- IrNiSi$_{2}$ (Pmc2$_{1}$): PET-OMat-S (machine-learned potential) compression modulus 186 GPa
- BaAl$_{2}$TiO$_{6}$ (R$\bar{3}$): DFT (PBE) conduction-band effective mass 2.40 m_e
- alpha-quartz silicon(IV) oxide(0001) slab, thickness t = 10.9 Å: PBE+D3(BJ) ionization potential (IP) 8.35 eV [measured: SiO2 (amorphous): ionisation energy 9.4 eV]
- Sn$_{3}$Se$_{5}$S, two-dimensional structure: MACE-MPA-0 (machine-learned potential) (remark: doubtful: the cell and its end members may not have kept one structure) ΔE$_{mix}$ vs. isostructural 2D SnSe$_{2}$ and 2D SnS$_{2}$ 1.170 meV per atom